Simulation summary

MACE-MPA-0 (machine-learned potential) gives MgMnCoPt (P-43m, #215) an energy of formation of -0.27 eV/atom.